Simulation summary

* LuGaF$_{6}$ (R$\bar{3}$, #148), gap: HSE06, wavelength: 589, thickness: 500: an independent-particle absorption spectrum (r2SCAN, shifted to HSE06's gap) Abbe coefficient 112.1